First-principles data

* Cr/AlN(101̄0) (single adatom, bare surface): transition-state theory on r2SCAN+rVV10 (remark: this method missed its lab check on barriers; assumes that the spin changes freely along the path; the prefactor is assumed, and may be tenfold off) per-path rate constant for hopping in the lowest-barrier direction at 25 °C 1.4e+09 s⁻¹, per-path rate constant for hopping in the lowest-barrier direction at 100 °C 8e+09 s⁻¹, per-path rate constant for hopping in the lowest-barrier direction at 250 °C 6e+10 s⁻¹, per-path rate constant for hopping in the lowest-barrier direction at 400 °C 1.8e+11 s⁻¹
* single Mn adatom on Ni(111) with both in-plane lattice constants reduced by 1.5%: transition-state theory on RPBE (remark: not checked against measurements; only a scale, as the barrier is under 3 kT) per-path rate constant for hopping in the lowest-barrier direction at 25 °C 2.4e+11 s⁻¹, per-path rate constant for hopping in the lowest-barrier direction at 100 °C 3.5e+11 s⁻¹, per-path rate constant for hopping in the lowest-barrier direction at 250 °C 5.6e+11 s⁻¹, per-path rate constant for hopping in the lowest-barrier direction at 400 °C 7.2e+11 s⁻¹
* a single Na adatom on graphene: transition-state theory on PBEsol with r2SCAN+rVV10's prefactor (remark: the same calculation in r2SCAN+rVV10 missed its lab check on barriers) per-path rate constant for hopping in the lowest-barrier direction at 25 °C 1.5e+11 s⁻¹, per-path rate constant for hopping in the lowest-barrier direction at 100 °C 3.3e+11 s⁻¹
* single Y adatom on the bare Ti termination of TiN(111): transition-state theory on RPBE with rev-vdW-DF2's prefactor (remark: the same calculation in r2SCAN+rVV10 missed its lab check on barriers; the program warned about an electronic state; the slab's magnetism may be an artefact; only a scale, as the barrier is under 3 kT) per-path rate constant for hopping in the lowest-barrier direction at 25 °C 8.8e+10 s⁻¹, per-path rate constant for hopping in the lowest-barrier direction at 100 °C 1.4e+11 s⁻¹, per-path rate constant for hopping in the lowest-barrier direction at 250 °C 2.5e+11 s⁻¹, per-path rate constant for hopping in the lowest-barrier direction at 400 °C 3.4e+11 s⁻¹
* single Pb adatom on monolayer WSe₂: transition-state theory on PBEsol with r2SCAN+rVV10's prefactor (remark: the same calculation in r2SCAN+rVV10 missed its lab check on barriers) per-path rate constant for hopping in the lowest-barrier direction at 25 °C 2e+08 s⁻¹, per-path rate constant for hopping in the lowest-barrier direction at 100 °C 8.8e+08 s⁻¹, per-path rate constant for hopping in the lowest-barrier direction at 250 °C 4.9e+09 s⁻¹, per-path rate constant for hopping in the lowest-barrier direction at 400 °C 1.3e+10 s⁻¹
* one Au adatom on strained Pt(111) (εxx = εyy = +3%): transition-state theory on r2SCAN+rVV10 with PBEsol's prefactor (remark: not checked against measurements; the slab's magnetism may be an artefact) per-path rate constant for hopping in the lowest-barrier direction at 25 °C 4.6e+07 s⁻¹, per-path rate constant for hopping in the lowest-barrier direction at 100 °C 3.8e+08 s⁻¹, per-path rate constant for hopping in the lowest-barrier direction at 250 °C 4.2e+09 s⁻¹, per-path rate constant for hopping in the lowest-barrier direction at 400 °C 1.6e+10 s⁻¹
* Ni/W(100) (single adatom): transition-state theory on r2SCAN+rVV10 (remark: this method missed its lab check on barriers; a lower route may have been missed; the slab's magnetism may be an artefact) per-path rate constant for hopping in the lowest-barrier direction at 25 °C 2.5e-06 s⁻¹, per-path rate constant for hopping in the lowest-barrier direction at 100 °C 0.012 s⁻¹, per-path rate constant for hopping in the lowest-barrier direction at 250 °C 170 s⁻¹, per-path rate constant for hopping in the lowest-barrier direction at 400 °C 35000 s⁻¹
* single Mn adatom on monolayer h-BN under 1.5% of biaxial tension: transition-state theory on r2SCAN+rVV10 (remark: this method missed its lab check on barriers; a barrier under about 0.01 eV isn't resolved; the search for paths was incomplete; a saddle lies slightly off the traced path; the prefactor is assumed, and may be tenfold off; only a scale, as the barrier is under 3 kT) per-path rate constant for hopping in the lowest-barrier direction at 25 °C 6e+12 s⁻¹, per-path rate constant for hopping in the lowest-barrier direction at 100 °C 7.5e+12 s⁻¹, per-path rate constant for hopping in the lowest-barrier direction at 250 °C 1.1e+13 s⁻¹, per-path rate constant for hopping in the lowest-barrier direction at 400 °C 1.4e+13 s⁻¹
* Cl/Ag(110) (single adatom): transition-state theory on RPBE with r2SCAN+rVV10's prefactor (remark: the same calculation in r2SCAN+rVV10 missed its lab check on barriers; only a scale, as the barrier is under 3 kT) per-path rate constant for hopping in the lowest-barrier direction at 400 °C 1.9e+10 s⁻¹
* F/Mo(211) (single adatom): transition-state theory on r2SCAN+rVV10 (remark: this method missed its lab check on barriers; the slab's magnetism may be an artefact) per-path rate constant for hopping in the lowest-barrier direction at 25 °C 100000 s⁻¹, per-path rate constant for hopping in the lowest-barrier direction at 100 °C 3.8e+06 s⁻¹, per-path rate constant for hopping in the lowest-barrier direction at 250 °C 2.4e+08 s⁻¹, per-path rate constant for hopping in the lowest-barrier direction at 400 °C 2.4e+09 s⁻¹
* a single Ag adatom on bare GaAs(110): transition-state theory on rev-vdW-DF2 with r2SCAN+rVV10's prefactor (remark: the same calculation in r2SCAN+rVV10 missed its lab check on barriers; the prefactor is assumed, and may be tenfold off; only a scale, as the barrier is under 3 kT) per-path rate constant for hopping in the lowest-barrier direction at 400 °C 8.5e+10 s⁻¹
* F/Ir(110) (single adatom): transition-state theory on RPBE with PBEsol's prefactor (remark: the same calculation in r2SCAN+rVV10 missed its lab check on barriers) per-path rate constant for hopping in the lowest-barrier direction at 25 °C 1.4e+08 s⁻¹, per-path rate constant for hopping in the lowest-barrier direction at 100 °C 1.1e+09 s⁻¹, per-path rate constant for hopping in the lowest-barrier direction at 250 °C 1.1e+10 s⁻¹, per-path rate constant for hopping in the lowest-barrier direction at 400 °C 4.1e+10 s⁻¹
* a single Na adatom on bare θ-TaN(0001), ending in Ta: transition-state theory on r2SCAN+rVV10 with rev-vdW-DF2's prefactor (remark: this method missed its lab check on barriers; the program warned about an electronic state; the slab's magnetism may be an artefact; only a scale, as the barrier is under 3 kT) per-path rate constant for hopping in the lowest-barrier direction at 25 °C 7.3e+11 s⁻¹, per-path rate constant for hopping in the lowest-barrier direction at 100 °C 8.8e+11 s⁻¹, per-path rate constant for hopping in the lowest-barrier direction at 250 °C 1.1e+12 s⁻¹, per-path rate constant for hopping in the lowest-barrier direction at 400 °C 1.2e+12 s⁻¹
* one Ni adatom on strained Cu(100) (εxx = εyy = +1.5%): transition-state theory on RPBE with r2SCAN+rVV10's prefactor (remark: not checked against measurements) per-path rate constant for hopping in the lowest-barrier direction at 25 °C 0.29 s⁻¹, per-path rate constant for hopping in the lowest-barrier direction at 100 °C 120 s⁻¹, per-path rate constant for hopping in the lowest-barrier direction at 250 °C 120000 s⁻¹, per-path rate constant for hopping in the lowest-barrier direction at 400 °C 5.6e+06 s⁻¹
* a single Co adatom on Ta(110) with Mg in a quarter of its top layer: transition-state theory on RPBE with r2SCAN+rVV10's prefactor (remark: not checked against measurements; functionals disagree on its spin; the added element's arrangement is assumed) per-path rate constant for hopping in the lowest-barrier direction at 25 °C 5.7e-12 s⁻¹, per-path rate constant for hopping in the lowest-barrier direction at 100 °C 3.7e-07 s⁻¹, per-path rate constant for hopping in the lowest-barrier direction at 250 °C 0.12 s⁻¹, per-path rate constant for hopping in the lowest-barrier direction at 400 °C 130 s⁻¹
* Co monomer on Ru(0001) with a quarter of the first-layer atoms replaced by Ir: transition-state theory on r2SCAN+rVV10 (remark: not checked against measurements; the added element's arrangement is assumed) per-path rate constant for hopping in the lowest-barrier direction at 25 °C 1.1e+09 s⁻¹, per-path rate constant for hopping in the lowest-barrier direction at 100 °C 5.3e+09 s⁻¹, per-path rate constant for hopping in the lowest-barrier direction at 250 °C 3.2e+10 s⁻¹, per-path rate constant for hopping in the lowest-barrier direction at 400 °C 8.5e+10 s⁻¹